DFT results

Crystal & System & Functional & Remark & Result \\
\hline
V_O near the Al2O3/Al0.25Ga0.75N(0001) interface & 4.8 Å into the amorphous Al2O3 from interface 1, the Ga face, (0001), of Al0.25Ga0.75N against Al2O3, total charge +1, reaction: H in the O vacancy → the vacancy + H on a nearby anion & DFT (r2SCAN) & one path at one site in one model; not checked against measurements & forward barrier 2.44 eV; reverse barrier 0.61 eV; reaction energy (final less initial state) 1.83 eV \\
Hf0.5Zr0.5O2 with the monoclinic P21/c structure, Mg acceptors on 9.38% of the cation sublattice, O-site vacancies (4.69%) providing charge compensation & stress-free, one quasi-random Zr15Hf14Mg3O61 cell & r2SCAN+rVV10 & not checked against measurements & energy relative to the polar Pca21 phase -34.2 meV per formula unit \\